Q: What does PET-OMAD-S (machine-learned potential) give for ZrVSi<sub>2</sub> (Pmn2<sub>1</sub>) (+1.8% shear strain between [001] and [010])?
A: The energy relative to the unstrained structure is 1.900 meV per atom and the stress in shear is 2.226 GPa.